With DFT (r2SCAN), we obtain for Hf4ZnC2 in Cmcm, No. 63 a volume of 15.7 Å³ per atom.